Computed values

a-In–Ga–Zn–O with cation ratio In:Ga:Zn = 5:1:6, Ga atom (with a share of the trapped electrons; neighbours O at 1.81 and 1.87 Å; nearest metal In at 2.80 Å; 2.3 Å from the defect) at an O vacancy holding one H (charge -1; as H on metal; the missing O was bonded to 1 In, 1 Ga and 2 Zn; nearest metals Zn at 2.0 Å, In at 2.1 Å, Zn at 2.3 Å, Ga at 2.4 Å and Zn at 2.9 Å) by r²SCAN (remark: such values missed their lab check; a learned potential made the glass; it may ionize in a larger cell; metals trap two of the electrons, and in HSE06 such forms are almost never as stable as charge +1) → C_Q (e²qQ/h) of ⁷¹Ga 49.0 MHz, electric-field-gradient (EFG) asymmetry η 0.33
H-covered Si(001)-2×1, strained by −1.5% in its plane, reaction H* + H* → H2(g) (recombinative desorption) with one atom from each of two neighbouring top atoms that aren't dimerised (SiH-H and SiH-H), 2.29 nm² cell by transition-state theory on rev-vdW-DF2//r2SCAN+rVV10 (remark: r2SCAN+rVV10 missed its lab check on barriers; a lower path may exist) → log10 of the rate constant in s⁻¹ at 400 °C -5.3, log10 of the rate constant in s⁻¹ at 600 °C -1.0, log10 of the rate constant in s⁻¹ at 800 °C 1.7, log10 of the rate constant in s⁻¹ at 1000 °C 3.6
wurtzite ZnO (space group P63mc), interstitial N, charge +1, spin 1, about Cs symmetry, nucleus: Zn with 3 O at 1.92 to 1.93 Å and 1 N at 2.07 Å, 2.07 Å from the atom with the most spin, mean of 2 alike by DD-PBE0 on HSE06 geometries (remark: the isotropic part lacks core polarization) → isotropic hyperfine coupling constant of ⁶⁷Zn 2.23 MHz, ⁶⁷Zn dipolar hyperfine coupling T (A∥ = a<sub>iso</sub> + 2T) 3.67 MHz
clean Mo(110), reaction SiH2(NEt2)2 → SiH(NEt2)2* + H* (SiH2(NEt2)2 = bis(diethylamino)silane) at a full inhibitor layer of butanethiol (bound by BuSH → C4H9S* + ½ H2; 5.9 per nm²), 1.54 nm² periodic slab, gas held at 10 Pa by transition-state theory on optB88-vdW//r2SCAN+rVV10 (remark: not checked against measurements; a surface atom is drawn up, over an unknown barrier; from a constrained structure, not a true saddle; the final products' energy is unknown; with estimated vibrations) → base-10 logarithm of the per-site net rate in s⁻¹ at 150 °C, assuming no competing reactions -70.5, base-10 logarithm of the per-site net rate in s⁻¹ at 250 °C, assuming no competing reactions -57.7, base-10 logarithm of the per-site net rate in s⁻¹ at 350 °C, assuming no competing reactions -48.9
Co_4 cluster on the clean TiN(100) surface, most stable isomer not lying flat on the surface by r2SCAN+rVV10 → d<sub>min</sub>(Co-Co) in the cluster 2.22 Å, d<sub>min</sub>(N_surf) 1.82 Å, Bader net charge on the supported cluster (positive = electron-deficient) -0.22 e, net spin magnetisation of the cluster by Hirshfeld partitioning 7.1 μB, adhesion energy from a single-point free-cluster reference at the supported geometry (positive if bound) 6.11 eV
amorphous indium gallium oxide with an atomic In:Ga ratio of 2:1, In atom (bonded to 5 O; to 6 O without the defect; 2.62 Å from the defect) at an O vacancy holding two H (charge +2; as one H on metal and a hydroxyl; the missing O was bonded to 3 In and 1 Ga; nearest metals In at 2.1 Å, Ga at 2.1 Å, In at 2.4 Å, In at 2.6 Å and In at 3.3 Å) by LAK on r2SCAN geometries (remark: such values missed their lab check, which had only other elements; a learned potential made the glass) → ¹¹⁵In NQCC (C_Q) -216 MHz
hydrogenated a-SiCN containing 21 atom % H (Si<sub>46</sub>N<sub>32</sub>C<sub>26</sub>H<sub>28</sub> supercell), reaction Si-C + HF → Si-F + H-C of one molecule with one Si-C bond, at a representative 1.91 Å Si–C bond, with the attacked Si coordinated by 2 N and 2 C, and the leaving C by 4 Si at 98°, 118° and 137° to that bond by r2SCAN+rVV10 (remark: barely checked against measurements; the glass is a bond-switching model; this glass's gap and easiest reactions may be those of defects; probably about 0.2 eV too low, to judge by coupled cluster on molecules) → transition-state energy relative to the gas-phase molecule and pristine glass 0.78 eV, transition-state energy above the molecule's lowest state beside the bond 0.58 eV
low-density a-InGaZnO<sub>4</sub> model with ρ = 5.53 g·cm⁻³, Ga atom (bonded to 4 O; 3.58 Å from the defect) at an O vacancy holding one H (charge -1; as H on metal; the missing O was bonded to 1 In, 1 Ga and 2 Zn; nearest metals Ga at 1.9 Å, Zn at 2.0 Å, In at 2.2 Å, Zn at 2.7 Å and Ga at 3.5 Å) by r²SCAN (remark: not checked against measurements; a learned potential made the glass; it may ionize in a larger cell; metals trap two of the electrons, and in HSE06 such forms are almost never as stable as charge +1; without the cell's charged background, about 0.2 eV higher per unit of positive charge; with the core hole its sign may differ) → ΔE<sub>B</sub>(Ga 1s, initial state) with respect to the pristine-film Ga average 0.00 eV, initial-state Ga 1s core-level shift (CLS) from the same atom's binding energy in the pristine structure 0.03 eV
H_i defect in amorphous In-Ga-Zn oxide, cation ratio In:Ga:Zn = 4:1:1, q = -1, H attached to an O that binds Ga at 1.94 Å, In at 2.20 Å and In at 2.32 Å, with the second-nearest O 1.58 Å from H by r²SCAN (remark: a learned potential made the glass; this method's wavenumbers just missed their lab check) → ν_O-H (harmonic) 2667 cm-1, O–H bond distance 1.019 Å, H Bader charge 0.63 e
SiCl2F2 adsorbed on Si-terminated tetragonal WSi2(112) by detailed balance with unit sticking on r2SCAN+rVV10//rev-vdW-DF2 (remark: the same calculation in rev-vdW-DF2 missed its lab check on binding energies) → log10(k<sub>d</sub>/s⁻¹) for desorption at 200 °C 13.0, log10(k<sub>d</sub>/s⁻¹) for desorption at 300 °C 13.4, log10(k<sub>d</sub>/s⁻¹) for desorption at 400 °C 13.7
baddeleyite-type HfO<sub>2</sub>, N<sub>i</sub>-N<sub>i</sub>, charge +1, spin 1/2, about C1 symmetry, nucleus: N with 1 N at 1.31 Å, 1 O at 1.44 Å and 3 Hf at 2.31 to 2.64 Å, part of the defect, 1.31 Å from the atom with the most spin by HSE (remark: this charge is never the stable one) → PAW-sphere p spin population of the atom 0.192 electrons
α-Al<sub>2</sub>O<sub>3</sub> (space group R-3c, No. 167), Si<sub>Al</sub>-H<sub>i</sub>, charge -1, spin 1/2, about C3 symmetry, nucleus: Al with 6 O at 1.78 to 1.99 Å, 3.94 Å from the atom with the most spin, mean of 3 alike by PBEsol on HSE06 geometries (remark: the isotropic part lacks core polarization) → isotropic component of the aluminum-27 hyperfine interaction 8.44 MHz, ²⁷Al dipolar hyperfine coupling b (A<sub>∥</sub> = a<sub>iso</sub> + 2b) 0.49 MHz
the aqueous cleavage of the Si-O bond of Si(OH)3-OSiH3 (a cluster model of SiO2) by NH2O⁻, 3 further explicit waters, etchant at 1 mol/L, associative path by PBE0-D3(BJ)/SMD//B3LYP-D4 (remark: this method missed its lab check) → Gibbs free energy barrier at 25 °C (largest rise from the reactants or any preceding minimum) 66.4 kJ mol⁻¹, log10 of the Eyring rate constant per bond (s⁻¹) at 25 °C and 1 M etchant 1.2
gas-phase dissociation Al(iPr)Cl → Al(iPr) + Cl by r2SCAN-D4//ωB97X-D3(BJ) (remark: not checked against measurements) → bond dissociation energy at 0 K 4.02 eV
reaction TiI4* + Al* → TiI3* + AlI* on Al-terminated γ-TiAl(110) by RPBE//rev-vdW-DF2 (remark: may include the slab's own magnetism; an adsorbed state has a lower form, perhaps behind a barrier; DFT didn't follow the whole path) → E<sub>a</sub> relative to separately adsorbed reactants 0.20 eV
the reaction CCC* → C2* + C* on Al/Ir-terminated IrAl(110) by RPBE//rev-vdW-DF2 (remark: not checked against measurements) → reaction energy E<sub>rxn</sub>, non-interacting separate adsorbates 0.13 eV